First-principles data

According to DFT (r2SCAN), an In atom (bonded to 4 O and 1 H; to 5 O without the defect; 1.90 Å from the defect) at an O vacancy holding one H (charge -1; as H on metal; the missing O was bonded to 1 In and 2 Ga; nearest metals Ga at 1.6 Å, In at 2.1 Å, Ga at 2.5 Å, Zn at 3.4 Å and In at 3.5 Å) in amorphous InGaZnO4 of low density (5.53 g/cm³) (remark: not checked against measurements; a learned potential made the glass; metals trap two of the electrons, and in HSE06 such forms are almost never as stable as charge +1; includes a lasting rearrangement of the glass; without the cell's charged background, about 0.2 eV higher per unit of positive charge; with the core hole its sign may differ) has an initial-state indium 1s core-electron binding energy minus its mean value in the film without defects of 0.14 eV and an initial-state In 1s core-level binding energy shift relative to the same atom in the defect-free structure of -0.26 eV.